DFT results

[transition-state theory on optB88-vdW//r2SCAN+rVV10 (no better than guessing on published processes)] Cu2O(100) (native Cu oxide model, 5.6 bridging OH/nm²) vs. a-SiO2 (4.1 OH/nm²), initial uptake of tricarbonyl(trimethylenemethane)ruthenium after the inhibitor (dimethylamino)trimethylsilane (100 Pa; a full layer wherever it stays), precursor at 10 Pa (remark: r2SCAN+rVV10 missed its lab check on sticking probabilities; first steps on ideal surfaces, not a film's selectivity; one patch of a glass that a learned potential made; the limits are for a further step that takes 1 s or no time; the reference surface relaxed to a lower form; the slab has a lower form; this approach missed its lab check on selectivity; uptake on SiO2 is rough; uptake on oxidised Cu may be too low): lower bound of log10 of the oxidized-Cu-to-SiO2 uptake-rate ratio at 150 °C = -15.2, lower bound of log10 of the oxidized-Cu-to-SiO2 uptake-rate ratio at 250 °C = -12.2, upper estimate of the log10 relative uptake rate, surface-oxidized Cu versus SiO2, at 150 °C = -10.7, upper estimate of the log10 relative uptake rate, surface-oxidized Cu versus SiO2, at 250 °C = -7.5